First-principles data

P-62m Pd2Si(10-10) on F-43m BN(110) | r²SCAN+rVV10 | closest atomic contact across the interface: 1.94 angstrom | interface dipole: -0.766 eV